formula	symmetry	theory	result
MoO(P2O7)	P21/c	r²SCAN with spin–orbit coupling	spin-orbit-induced spin splitting in the valence band 0.00 meV; valence-band spin-splitting strength αv 0.00 eV Å; conduction-band spin splitting 0.00 meV; SOC-induced spin-splitting parameter α (conduction band) 0.00 eV Å
ScFe4B4	P42/n	DFT (r2SCAN)	Bader volume averaged over Sc sites 10.8 Å^3; Bader volume averaged over Fe sites 10.4 Å^3; Bader volume averaged over B sites 9.5 Å^3